Relaxed structures from a DFT study of the gas-phase protolysis Cu(P(CH3)3)Cp + HI → Cu(P(CH3)3)I + CpH

They can include metastable forms and fragments. Learned potentials proposed many of the starting structures.

The products' complex (8 C, 1 Cu, 15 H, 1 I and 1 P atoms, singlet), relaxed in ωB97X-D3(BJ):
26
pbc="F F F"
Cu 0.432 -0.81 -0.536
C 0.145 2.704 0.13
H 1.227 2.868 0.02
H -0.065 2.502 1.191
H -0.389 3.619 -0.173
P -0.36 1.265 -0.871
C -2.169 1.254 -0.704
H -2.44 1.018 0.336
H -2.564 0.457 -1.35
H -2.61 2.222 -0.988
C -0.103 1.827 -2.58
H 0.971 1.975 -2.762
H -0.642 2.765 -2.784
H -0.459 1.034 -3.253
C 0.557 -1.012 2.257
H 0.297 -0.167 2.899
C -0.012 -2.233 2.271
H -0.827 -2.554 2.923
C 0.637 -3.124 1.244
H 1.181 -3.953 1.735
C 1.619 -2.197 0.564
H 2.383 -2.544 -0.135
C 1.605 -0.972 1.207
H 2.356 -0.185 1.112
I -0.689 -2.178 -2.295
H -0.081 -3.582 0.544
